First-principles data

[HSE06 with spin–orbit coupling] monoclinic Ag2HgGeTe2S2 in C2, hole transport: peak thermoelectric power factor per relaxation time at room temperature for a thermopower magnitude of 100 μV/K or more = 9.2 ×10¹⁰ W/(m K² s)
[r2SCAN] hexagonal Tb2OSeF2 in P63/m (remark: without LO-TO splitting): highest optical phonon frequency at Γ = 546 cm-1
[HSE06 with spin–orbit coupling] BiInS in C2/m, holes: thermopower S with 1e+18 carriers/cm³ at 900 K = 28 μV K⁻¹, thermopower S with 1e+19 carriers/cm³ at 900 K = 288 μV K⁻¹, thermopower S with 1e+20 carriers/cm³ at 900 K = 213 μV K⁻¹, thermopower S with 1e+21 carriers/cm³ at 900 K = 47 μV K⁻¹
[r²SCAN+rVV10 and r²SCAN] hexagonal ordered Sr0.5Ca0.5As in P-62m: C11 = 86.0 GPa, C12 = 33.1 GPa, C13 = 26.2 GPa, C33 = 91.5 GPa, C44 = 31.8 GPa
[r2SCAN] cubic RhAsTe in P213: specific isochoric heat capacity c_v at T = 298 K = 0.229 J/(g K)
[HSE06 with spin–orbit coupling] hexagonal AgCuGa2O4 in P-6m2, conduction electrons: thermopower S with 1e+18 carriers/cm³ at 900 K = -542 μV K⁻¹, thermopower S with 1e+19 carriers/cm³ at 900 K = -345 μV K⁻¹, thermopower S with 1e+20 carriers/cm³ at 900 K = -161 μV K⁻¹
[r²SCAN+rVV10] patronite VS4, temperature: 300 K: κ-weighted median phonon group velocity for transport along the most conductive direction = 3.6 km s⁻¹, κ-weighted median phonon lifetime for transport along the most conductive direction = 9.8 ps
[HSE06 with spin–orbit coupling] As2Se3 in R-3m: σ/τ (undoped, 600 K) = 0.0064 ×10¹⁸ per Ω m s, σ/τ (undoped, 900 K) = 0.14 ×10¹⁸ per Ω m s